Computed values

r²SCAN with HSE06 band edges gives a LaIr2 contact to β-Ga2O3(100) (remark: this method failed its lab check) an n-type barrier height of 0.04 eV and a p-type barrier height of 4.15 eV.
r²SCAN+rVV10 with HSE06 band edges predicts that a TeO2/WS2 van der Waals heterostructure (remark: this method failed a lab check: barrier for holes) has a barrier height for holes going from WS2 to TeO2 of 0.786 eV.
r²SCAN+rVV10 gives Ga2AsP(112) [P-4m2] [zincblende (110)] with a HfSi2(021) [Cmcm] overlayer a minimum interfacial distance of 2.18 Å and an interface dipole (ID) of 0.37 eV.
r²SCAN+rVV10 gives P42/n Zr3Si(100) on R-3m RbLaO2(10-14) a minimum interfacial distance of 2.09 Å and an interface dipole (ID) of 3.31 eV.